First-principles data

hybrid DFT (HSE06) predicts that YSc2Ge4 in Immm has a formation energy of -0.75 eV per atom.
rev-vdW-DF2 gives MgTaAu6 in P4/mmm a formation energy of -0.09 eV per atom.
DFT (LDA) predicts that AlGaSe3 in Pmm2 (remark: doubtful: it includes the strain energy of another functional's geometry) has a formation energy of -0.66 eV per atom.
DFT (PBEsol) predicts that PtCu6Ga in P-6m2 has a formation energy of -0.13 eV per atom.
DFT (r2SCAN) predicts that Pb5ZnSe5Te in P3 has a formation energy of -0.51 eV per atom.
mBEEF gives Co2FeNi3 in P4/mmm (remark: doubtful: it includes the strain energy of another functional's geometry) a formation energy of -0.07 eV per atom.
mBEEF predicts that YSc2InP in P4/mmm has a formation energy of -0.85 eV per atom.
DFT (r2SCAN) gives Ru3Ir2Si5 in C2/m a formation energy of -0.52 eV per atom.
rVV10 predicts that Ta2WS4Se2 in P3m1 has a formation energy of -0.91 eV per atom.
hybrid DFT (HSE06) predicts that SrPbZr3O8 in Cm has a formation energy of -3.08 eV per atom.
PET-OMat-S (machine-learned potential) predicts that MgCd2HgSTe3 in Pm has a formation energy of -0.50 eV per atom.
vdW-DF2 gives Pb5HgSeTe5 in P3m1 (remark: doubtful: it includes the strain energy of another functional's geometry) a formation energy of -0.33 eV per atom.
r2SCAN+SOC predicts that Mo3Ru3AgAl in Pmm2 has a formation energy of 0.17 eV per atom.
MACE-MPA-0 (machine-learned potential) predicts that Mg3Be2Se2Te3 in Imm2 has a formation energy of -0.73 eV per atom.
hybrid DFT (HSE06) predicts that BaAg2SnSe3Te in P1 has a formation energy of -0.82 eV per atom.
SevenNet-0 (machine-learned potential) predicts that TaMoRu3Co3 in P-4m2 has a formation energy of -0.07 eV per atom.